Simulation summary

- Ba2HfZrF12 (C222), +0.5% biaxial strain in the (100) plane: HSE longest Zr–neighbour distance in the first coordination sphere 2.233 angstrom, perpendicular strain ε⊥ along the (100) normal -0.222 %
- ZrTa3C4 (C2/m, monoclinic), [100] axis strained uniaxially by -1.6%: r²SCAN longest Zr–neighbour distance in the first coordination sphere 2.303 angstrom, average transverse strain 0.414 %
- ZrCoGe (Pnma, orthorhombic), (001) in-plane biaxial strain of -0.5%: r²SCAN longest Zr–neighbour distance in the first coordination sphere 3.490 angstrom, perpendicular strain ε⊥ along the (001) normal 0.460 %
- HfZr2O (C2), at 6 GPa: r²SCAN longest Zr–neighbour distance in the first coordination sphere 2.263 angstrom, ΔV/V0 -3.700 %
- HfZrTi2Te8 (P2/m, monoclinic), [100] axis strained uniaxially by -2.25%: r2SCAN+D3(BJ) longest Zr–neighbour distance in the first coordination sphere 2.877 angstrom, average transverse strain 0.500 %
- MgZrPd2 (Cmmm), +3% biaxial strain in the (100) plane: r²SCAN longest Zr–neighbour distance in the first coordination sphere 3.528 angstrom, perpendicular strain ε⊥ along the (100) normal -3.191 %
- ZrSPo (Pnma, orthorhombic), [100] axis strained uniaxially by +3%: r2SCAN+D3(BJ) longest Zr–neighbour distance in the first coordination sphere 2.562 angstrom, average transverse strain -0.501 %
- TiZrN2 (C2/m), +1.6% uniaxial strain along [010]: r²SCAN longest Zr–neighbour distance in the first coordination sphere 2.299 angstrom, average transverse strain -0.397 %
- HfZrTi2O8 (Cm), -1.6% biaxial strain in the (001) plane: r²SCAN longest Zr–neighbour distance in the first coordination sphere 2.148 angstrom, perpendicular strain ε⊥ along the (001) normal 1.710 %
- Zr3Ga4 (Immm), +1% biaxial strain in the (001) plane: r²SCAN longest Zr–neighbour distance in the first coordination sphere 3.245 angstrom, perpendicular strain ε⊥ along the (001) normal -0.443 %
- Ca2ZrSnS6 (P21/c, monoclinic), (001) in-plane biaxial strain of +1.6%: r²SCAN longest Zr–neighbour distance in the first coordination sphere 2.590 angstrom, perpendicular strain ε⊥ along the (001) normal -1.135 %
- HfZrTi2Nb4Ge4 (Amm2, orthorhombic), under 16 GPa pressure: r²SCAN longest Zr–neighbour distance in the first coordination sphere 2.676 angstrom, ΔV/V0 -8.382 %